{"compound": "As2Te3", "space_group": "C2/m", "system": "neutral As-on-Te antisite (site 3 of 3), 30-atom cell, Te-rich", "method": "PET-OMat-S (machine-learned potential)", "remark": "doubtful: it includes the strain energy of another functional's geometry", "defect formation enthalpy ΔHf [eV]": 0.26}
{"compound": "NbO₅V", "space_group": "Cc", "system": "neutral vacancy on the oxygen sublattice (v_O) (site 4 of 5), 28-atom supercell, referenced to the pure elements", "method": "PBE", "defect formation enthalpy ΔHf [eV]": 4.13}
{"compound": "full-Heusler GeLiPd₂", "system": "neutral vacancy on the palladium sublattice (V_Pd), 32-atom supercell, referenced to the pure elements", "method": "PET-OMAD-S (machine-learned potential)", "defect formation enthalpy ΔHf [eV]": 1.02}
{"compound": "CaCu₂O₄Sr", "space_group": "I4/mmm", "system": "neutral vacancy on the strontium sublattice (V_Sr), 32-atom supercell, referenced to the pure elements", "method": "PBE", "defect formation enthalpy ΔHf [eV]": 7.06}
{"compound": "N₃NbTa₂", "space_group": "Pmc2₁", "system": "neutral vacancy on the niobium sublattice (V_Nb), 24-atom supercell, referenced to the pure elements", "method": "PET-OMat-S (machine-learned potential)", "defect formation enthalpy ΔHf [eV]": 3.18}
{"compound": "CdI₄Mg", "system": "neutral vacancy on the iodine sublattice (V_I) (next to 2 Cd and 1 Mg) in a sheet, 36-atom supercell, referenced to the pure elements", "method": "PBEsol", "defect formation enthalpy ΔHf [eV]": 2.74}
{"compound": "BN", "space_group": "Fmm2", "system": "neutral vacancy on the nitrogen sublattice (V_N), 24-atom supercell, B-rich conditions", "method": "r²SCAN", "remark": "doubtful: it includes the strain energy of another functional's geometry", "defect formation enthalpy ΔHf [eV]": 5.51}
{"compound": "C₂GeSi", "space_group": "P-6m2", "system": "neutral vacancy on the carbon sublattice (V_C) (next to 3 Si), 36-atom supercell, referenced to the pure elements", "method": "MACE-MPA-0 (machine-learned potential)", "remark": "doubtful: it includes the strain energy of another functional's geometry", "defect formation enthalpy ΔHf [eV]": 2.30}
{"compound": "Ba₂O₇Ta₂", "space_group": "Imma", "system": "neutral copper interstitial defect (Cuᵢ), 44-atom supercell, referenced to the pure elements", "method": "WC", "remark": "doubtful: it includes the strain energy of another functional's geometry", "defect formation enthalpy ΔHf [eV]": 3.12}
{"compound": "GaIn₄Sb₅", "space_group": "R3m", "system": "neutral gallium self-interstitial (Gaᵢ), 30-atom supercell, referenced to the pure elements", "method": "r²SCAN", "remark": "doubtful: it includes the strain energy of another functional's geometry", "defect formation enthalpy ΔHf [eV]": 1.76}
{"compound": "Ge₅N₈Si", "space_group": "F-43m", "system": "neutral vacancy on the germanium sublattice (V_Ge) (4-fold site), 28-atom supercell, referenced to the pure elements", "method": "revPBE+D3(BJ)", "remark": "doubtful: it includes the strain energy of another functional's geometry", "defect formation enthalpy ΔHf [eV]": 8.94}
{"compound": "TiSi2O6", "space_group": "C2", "system": "neutral O vacancy (site 3 of 3), 36-atom cell, from the pure elements", "method": "PBE", "defect formation enthalpy ΔHf [eV]": 5.47}